{"compound": "ordered Hf0.5Zr0.5O2", "space_group": "Pc, no. 7", "system": "Mg-on-Hf substitution next to a N-on-O substitution, polar orthorhombic phase, alternating Hf and Zr (001) planes, +2 charge state, 3-fold coordinated O site, C1 symmetry", "method": "HSE06 at r2SCAN's lattice", "⟨d(N–O)⟩ over 2 O neighbors of the defect N [angstrom]": 1.339}
{"compound": "monoclinic zirconium dioxide", "system": "Mg-on-Zr substitution next to a N-on-O substitution, q = +3, 3-coordinate O site, point group C1", "method": "r2SCAN", "⟨d(N–O)⟩ over 2 O neighbors of the defect N [angstrom]": 1.269, "total spin moment m_spin [Bohr magnetons]": 0}
{"compound": "hexagonal La2O3", "space_group": "P-3m1", "system": "Al on La's site next to N on O's site, charge +4, at a 4-fold site of O, C1 symmetry", "method": "r2SCAN", "⟨d(N–O)⟩ over 2 O neighbors of the defect N [angstrom]": 1.353, "⟨d(Al–O)⟩ over 3 O neighbors of the defect Al [angstrom]": 1.763, "total spin moment m_spin [Bohr magnetons]": 1}
{"compound": "cubic Y2O3", "space_group": "Ia-3", "system": "N on O's site next to a vacancy of Y, charge +2, C1 symmetry", "method": "HSE06 at r2SCAN's lattice", "⟨d(N–O)⟩ over 2 O neighbors of the defect N [angstrom]": 1.248}